Crystal; Symmetry; Case; Functional; Remark; Result
CoCl2(10-14) surface; -; reaction Co* + DME(g) → Co(DME)* (DME = 1,2-dimethoxyethane) at a top Co atom (originally bonded to 5 Cl), 1.49 nm² supercell; rev-vdW-DF2//r2SCAN+rVV10; not checked against measurements; reaction energy of the ligand's uptake -0.83 eV
bare Ru(0001); -; "reaction [C5H9O2]* + HfCl4 → Cl* + [C5H9O2]HfCl3* at a full inhibitor layer of pivalic acid (bound by tBuCOOH → C5H9O2* + ½ H2; 3.8 per nm²), 1.57 nm² cell, gas at 10 Pa"; transition-state theory on optB88-vdW//r2SCAN+rVV10; "not checked against measurements; a product has no bond to the surface, and might desorb; from a constrained structure, not a true saddle; the top may be a constrained point on the way into the layer; with estimated vibrations"; "log10 of the net rate per site in s⁻¹, ignoring competing reactions (150 °C) -6.5; log10 of the net rate per site in s⁻¹, ignoring competing reactions (250 °C) -5.3; log10 of the net rate per site in s⁻¹, ignoring competing reactions (350 °C) -4.4"
the aqueous oxidation of the Si-Si bond of SiH3-SiH3 (a cluster model of silicon) by peracetic acid with HF; -; 3 further explicit waters, etchant at 1 mol/L, its parts already together, one-step oxidation; LC-ωPBE-D3(BJ)/SMD//B3LYP-D4; "this method missed its lab check; the change with temperature is unreliable"; log10 of the Eyring rate per bond in s⁻¹ (80 °C, 1 mol/L of preassociated etchant) -8.5
Al(Me-amd)(CH3)2* dissociation into Al(Me-amd)(CH3)* and CH3* on Al/Rh-terminated RhAl(110); -; Me-amd: N,N'-dimethylacetamidinate; harmonic transition-state theory on RPBE//rev-vdW-DF2; the reactant is unbound in this method, so this means little; "log10 of the forward rate constant in s⁻¹ (200 °C) 10.3; log10 of the forward rate constant in s⁻¹ (300 °C) 10.7; log10 of the forward rate constant in s⁻¹ (400 °C) 11.0"
gas-phase dissociation Ga(C5Me5)Me2⁻ (rearranged) → GaMe2⁻ + C5Me5; -; -; ωB97M-V//ωB97X-D3(BJ); not checked against measurements; dissociation energy at 0 K 1.76 eV
clean W(110) surface; -; "reaction Hf(NEtMe)4 → C12H31HfN4* + H* (by C-H scission; Hf(NEtMe)4 = tetrakis(ethylmethylamido)hafnium) at a full inhibitor layer of acetic acid (bound by AcOH → C2H3O2* + ½ H2; 7.4 per nm²), less one molecule per cell,, surface cell area 1.48 nm²"; r2SCAN+rVV10; not checked against measurements; reaction energy (from the separated reactants to the adsorbed products) 0.79 eV
the reaction SiH3OCH(CH3)2* → SiH2OCH(CH3)2* + H* on Si-terminated C49-TiSi2(021) (axes a < c < b); -; -; rev-vdW-DF2; not checked against measurements; reaction energy (each species adsorbed separately) -0.98 eV
amorphous InGaZnO4 of low density (5.24 g/cm³); -; "O atom (bonded to 1 In, 1 Ga and 1 Zn; to 1 In and 2 Ga without the defect; 3.10 Å from the defect) at an O vacancy holding two H (charge +2; as one H on metal and a hydroxyl; the missing O was bonded to 2 Ga and 1 Zn; nearest metals Ga at 1.7 Å, Ga at 1.9 Å, In at 4.0 Å, Ga at 4.0 Å and Zn at 4.2 Å)"; r2SCAN meta-GGA; "not checked against measurements; a learned potential made the glass; without the cell's charged background, about 0.2 eV higher per unit of positive charge; with the core hole its sign may differ"; "initial-state O 1s binding-energy shift (relative to its element's mean in the defect-free film) -0.28 eV; initial-state O 1s binding-energy shift (relative to the same atom without the defect) -0.30 eV"
Rh; Fm-3m; free-standing 3.08 nm thick (111) film, 14 atomic layers, 300 K, current along [10-1], by projection on atomic spheres; r2SCAN meta-GGA; "magnetic here, unlike the bulk, perhaps spuriously; functionals differ widely on its moments"; "share of the ballistic conductance (layer 1 from the top) 7.9 %; share of the ballistic conductance (layer 2 from the top) 7.6 %; share of the ballistic conductance (layer 3 from the top) 6.5 %; share of the ballistic conductance (layer 4 from the top) 6.8 %; share of the ballistic conductance (layer 5 from the top) 7.1 %; share of the ballistic conductance (layer 6 from the top) 7.1 %"
bare α-Al2O3(0001); -; C atom (bonded to H and 2 C) of intact adsorbed thiophene, coverage 0.73 per nm²; r2SCAN on r2SCAN+rVV10 geometries; -; "Bader charge of C (ground state) 0.05 e; Bader charge of C (with the core hole, counting its charge) -1.21 e; adsorbate's gain of Bader electrons with the core hole (which overstates the charge transfer) 0.10"
O at the asymmetric 52.2° grain boundary (3 -4 0)/(2 -11 10) (Σ75) in fcc Ir; -; lowest arrangement found, 3.61 solute atoms per nm²; GGA-PBEsol; "not checked against measurements; the solute changed the boundary's structure"; segregation energy from its most stable site in bulk Ir (negative if bound) (mean per solute atom) -2.50 eV
gaseous MoSCl2; -; name: dichlorosulfidomolybdenum; ωB97M-V//ωB97X-D3(BJ); -; ground-state spin multiplicity 3
oxygen vacancy defect in an amorphous HfO2 capacitor with top and bottom Pt(111) electrodes; -; interface 2, a-HfO2 side, 3.7 Å from the electrode's surface plane, site bonded to 4 Hf, 9.9×10¹³ /cm²; r2SCAN meta-GGA; "one site in one model; includes another atom's leaving its site; includes a wider rearrangement of the stack; not checked against measurements"; "formation energy at the electrode's Fermi level (against O2 molecules) 2.43 eV; scavenging energy to move this site's O into the electrode (negative if favourable) (between the electrode's inner atoms) 3.44 eV; energy to move this site's O to the nearer interface (negative if favourable) 0.88 eV"
the aqueous cleavage of the Si-C bond of Si(OH)3-CH2CH2SiH3 (a cluster model of SiC or SiCO) by OH⁻; -; 3 further explicit waters, etchant at 1 mol/L, associative path; LC-ωPBE-D3(BJ)/SMD//B3LYP-D4; this method missed its lab check; "Gibbs energy of the reactant complex relative to the separated reactants (25 °C) -10.5 kJ/mol; Gibbs energy of the first transition state relative to the separated reactants (Si-O forms, 25 °C) 62.6 kJ/mol; Gibbs energy of the intermediate relative to the separated reactants (adduct, 25 °C) 35.6 kJ/mol; Gibbs energy of the second transition state relative to the separated reactants (Si-C breaks and H transfer, 25 °C) 149.5 kJ/mol; Gibbs energy of the product complex relative to the separated reactants (25 °C) -97.1 kJ/mol"
Au on free-standing graphene with a quadruple vacancy formed by removing one C and its three nearest neighbours; -; -; rev-vdW-DF2 on r2SCAN+rVV10 geometries; the same calculation in r2SCAN+rVV10 missed its lab check; "binding energy (at its deepest site, against the free atom, positive if bound) 1.26 eV; energy relative to an adatom on the pristine sheet (at its deepest site) -0.88 eV"
clean silicon (001) 2×1 surface with SB steps of the rebonded type; -; reaction SiH3Cl(g) → SiH2Cl* + H* (dissociative adsorption) at the two atoms of the upper terrace's last dimer (bare Si and bare Si), 4.73 nm² supercell; rev-vdW-DF2//r2SCAN+rVV10; "r2SCAN+rVV10 missed its lab check on barriers; the steps were kept buckled, though a level form with spins is lower in some methods"; "activation barrier (from the adsorbed state) 0.19 eV; transition-state energy (relative to the separated reactants) -0.19 eV; reverse barrier 1.77 eV; overall barrier (largest rise from any state to a later one) 0.19 eV"